First-principles data

| compound | space group | functional | excess enthalpy over a mechanical mixture of Pmn21 Ge3Si and Pmn21 Ge3Sn [meV/atom] |
|---|---|---|---|
| ordered Ge0.75Sn0.125Si0.125 | Pm, #6 | GFN1-xTB (tight binding) | 7.402 |